crystal; space group; case; theory; remark; result
GeSiC3; Cm; substitutional B on the C site (site 6 of 6), 1 in every 18 substituted; r2SCAN; -; mean density of states in a window of roughly ±0.4 eV centred on EF 0.070 states/eV per atom
Fe4PtPd3; Cmmm; neutral Pd monovacancy (site 1 of 3), 32-atom supercell; r²SCAN+rVV10; -; "mean density of states in a window of roughly ±0.4 eV centred on EF 0.659 states/eV per atom; spin polarization ratio near the Fermi energy -61.28 %; cell spin magnetic moment 56.17 Bohr magnetons; maximum local spin moment 3.305 Bohr magnetons"
ZrSbSe; Immm; -; TASK; -; mean density of states in a window of roughly ±0.2 eV centred on EF 0.175 states/eV per atom
monoclinic zinc diarsenide; -; (001) face, film 3.9 angstroms in thickness; HSE06; -; "mean nearest-neighbour (NN) spacing 2.344 angstrom; vertical distance between the film's topmost and bottommost nuclei 3.743 angstrom; smallest interatomic separation 2.262 angstrom"
ScZrRu2; Fm-3m; (110) face, film 6.8 angstroms in thickness; r2SCAN; -; "mean nearest-neighbour (NN) spacing 2.731 angstrom; vertical distance between the film's topmost and bottommost nuclei 4.722 angstrom; smallest interatomic separation 2.707 angstrom"
Ti4Au4AlTl3; P-43m; -; LDA; doubtful: it includes the strain energy of another functional's geometry; mixing energy relative to TiAuAl and TiAuTl in the F-43m structure -10.94 meV atom⁻¹
La2IrGe; -; film with its surfaces parallel to the (100) planes, film thickness ~11 Å, plane indexed on the ordered lattice, Sc replacing the outermost La atoms; vdW-DF3-opt2; -; mean density of states in a window of roughly ±0.2 eV centred on EF 1.103 states/eV per atom
Sn2AsTe; R-3m; P substituting for Te, 1 in 7; PBEsol; -; mean density of states in a window of roughly ±0.4 eV centred on EF 0.458 states/eV per atom